{"formula": "Cu2SiS3", "sg": "Imm2", "xc": "r2SCAN+rVV10", "remark": "doubtful", "hole mass (harmonic mean over directions) [m_e]": 1.179}
{"formula": "ScGaAlN3", "sg": "Imm2", "xc": "LDA", "hole mass (harmonic mean over directions) [m_e]": 0.538, "shear modulus (Hill average) [GPa]": 143.9, "Young's modulus (Hill average) [GPa]": 359.6, "Poisson's ratio (Hill average)": 0.249, "longitudinal speed of sound in a polycrystal [km/s]": 8.968}
{"formula": "tetragonal ordered RbNa0.5Li0.5Te", "sg": "P-4m2", "xc": "WC", "remark": "doubtful", "hole mass (harmonic mean over directions) [m_e]": 0.864}
{"formula": "SrCaBiSbO6", "sg": "R3", "xc": "vdW-DF3-opt2", "remark": "doubtful", "hole mass (harmonic mean over directions) [m_e]": 1.773}
{"formula": "Ca2AlTaO6", "sg": "Fm-3m", "xc": "GAM", "hole mass (harmonic mean over directions) [m_e]": 1.202, "shear modulus (Hill average) [GPa]": 97.22, "Young's modulus (Hill average) [GPa]": 245.7, "elastic constant C11 [GPa]": 288.1, "elastic constant C12 [GPa]": 116.1}
{"formula": "tetragonal Na2BaS2", "sg": "I4/mmm", "xc": "BEEF-vdW", "hole mass (harmonic mean over directions) [m_e]": 0.771, "shear modulus (Hill average) [GPa]": 9.13, "Young's modulus (Hill average) [GPa]": 25.17, "elastic constant C11 [GPa]": 73.98, "elastic constant C12 [GPa]": 10.37}
{"formula": "monoclinic Sr2YNbO6", "sg": "C2/m", "xc": "BEEF-vdW", "remark": "doubtful", "hole mass (harmonic mean over directions) [m_e]": 2.564}
{"formula": "Ca6ZrS8", "sg": "Fm-3m", "xc": "MVS", "hole mass (harmonic mean over directions) [m_e]": 0.706}
{"formula": "tetragonal AuPO4", "sg": "I-4", "xc": "r2SCAN", "remark": "doubtful: two programs disagree under PBEsol", "hole mass (harmonic mean over directions) [m_e]": 3.128}
{"formula": "Cs2ZnCl2Br2", "sg": "I4/mmm", "xc": "r2SCAN", "remark": "doubtful", "hole mass (harmonic mean over directions) [m_e]": 2.192}
{"formula": "orthorhombic ordered Ga0.2Al0.8As", "sg": "Imm2", "xc": "r2SCAN+D4", "hole mass (harmonic mean over directions) [m_e]": 0.243}
{"formula": "rhombohedral ordered AlP0.6As0.2Sb0.2", "sg": "R3m", "xc": "r2SCAN+rVV10", "hole mass (harmonic mean over directions) [m_e]": 0.292}
{"formula": "rhombohedral Li3SbS3Te", "sg": "R3m", "xc": "LDA", "remark": "doubtful", "hole mass (harmonic mean over directions) [m_e]": 1.110}
{"formula": "monoclinic HgZn2Te3", "sg": "C2", "xc": "LDA", "remark": "doubtful: the gap is so narrow that the bands may be inverted", "hole mass (harmonic mean over directions) [m_e]": 0.296}
{"formula": "monoclinic ordered In0.25Al0.75As", "sg": "Pm", "case": "lattice parameters set to InAl3P4 values", "xc": "LDA", "hole mass (harmonic mean over directions) [m_e]": 0.278}
{"formula": "trigonal FrAu3S2", "sg": "P-3m1", "xc": "PBEsol", "hole mass (harmonic mean over directions) [m_e]": 0.465, "shear modulus (Hill average) [GPa]": 5.20, "Young's modulus (Hill average) [GPa]": 13.53, "elastic constant C11 [GPa]": 23.99, "elastic constant C12 [GPa]": 10.92}
{"formula": "trigonal Li3LuSc2Te6", "sg": "P-31m", "xc": "r2SCAN", "hole mass (harmonic mean over directions) [m_e]": 0.301, "highest zone-centre vibration of the computed cell [cm⁻¹]": 293.8, "energy of mixing from LiLuTe2 and LiScTe2 in the P-3m1 structure [meV/atom]": 2.636}
{"formula": "monoclinic Na2Pt2P2S7O", "sg": "Cm", "xc": "WC", "hole mass (harmonic mean over directions) [m_e]": 1.532}
{"formula": "monoclinic CaThI2Br4", "sg": "C2", "xc": "rev-vdW-DF2", "remark": "doubtful", "hole mass (harmonic mean over directions) [m_e]": 2.220}
{"formula": "tetragonal ordered Zn2AsI0.5Br0.5", "sg": "I-4", "xc": "PBEsol", "hole mass (harmonic mean over directions) [m_e]": 0.566, "shear modulus (Hill average) [GPa]": 16.94, "Young's modulus (Hill average) [GPa]": 44.74, "highest zone-centre vibration of the computed cell [cm⁻¹]": 293.5, "energy of mixing from Zn2AsBr and Zn2AsI in the I-42d structure [meV/atom]": 4.700, "Poisson's ratio (Hill average)": 0.321}
{"formula": "tetragonal Ca3AlO4F", "sg": "I4/mcm", "xc": "r2SCAN", "hole mass (harmonic mean over directions) [m_e]": 1.836}
{"formula": "rhombohedral CaZnAsCl", "sg": "R-3m", "xc": "LDA", "hole mass (harmonic mean over directions) [m_e]": 0.306, "shear modulus (Hill average) [GPa]": 25.26, "Young's modulus (Hill average) [GPa]": 64.28, "elastic constant C11 [GPa]": 109.7, "elastic constant C12 [GPa]": 39.28}
{"formula": "rhombohedral SrZnO2", "sg": "R-3m", "xc": "r2SCAN", "hole mass (harmonic mean over directions) [m_e]": 1.381}
{"formula": "orthorhombic Sr2CdO3", "sg": "Imm2", "xc": "PBEsol", "remark": "doubtful", "hole mass (harmonic mean over directions) [m_e]": 1.230}
{"formula": "orthorhombic Rb5LiO6", "sg": "Imm2", "xc": "vdW-DF2", "remark": "doubtful", "hole mass (harmonic mean over directions) [m_e]": 4.549}
{"formula": "rhombohedral Ca2ScTaO6", "sg": "R-3", "xc": "r2SCAN+D3(BJ)-ATM", "hole mass (harmonic mean over directions) [m_e]": 0.754}
{"formula": "tetragonal ordered SrSi0.5Ge0.5N2", "sg": "I-4", "xc": "AM05", "hole mass (harmonic mean over directions) [m_e]": 1.277}
{"formula": "Sr2BrCl3", "sg": "P-4m2", "xc": "LDA", "hole mass (harmonic mean over directions) [m_e]": 0.943, "shear modulus (Hill average) [GPa]": 14.48, "Young's modulus (Hill average) [GPa]": 39.03, "highest zone-centre vibration of the computed cell [cm⁻¹]": 198.3, "energy of mixing from SrCl2 and SrBr2 in the Fm-3m structure [meV/atom]": 12.16, "Poisson's ratio (Hill average)": 0.347}
{"formula": "monoclinic ScAgSe2", "sg": "P2/m", "xc": "vdW-DF2", "hole mass (harmonic mean over directions) [m_e]": 0.306}
{"formula": "rhombohedral ordered Cd0.5Zn0.5Al2O4", "sg": "R3m", "xc": "optPBE-vdW", "remark": "doubtful", "hole mass (harmonic mean over directions) [m_e]": 2.150}
{"formula": "triclinic ordered Al0.2In0.8P0.8Sb0.2", "sg": "P1", "xc": "r2SCAN", "hole mass (harmonic mean over directions) [m_e]": 0.179, "highest zone-centre vibration of the computed cell [cm⁻¹]": 407.9, "energy of mixing from In5P4Sb and Al5P4Sb in the I-4 structure [meV/atom]": 2.261}
{"formula": "tetragonal GaB4P4Sb", "sg": "I-4", "xc": "r2SCAN", "hole mass (harmonic mean over directions) [m_e]": 0.331}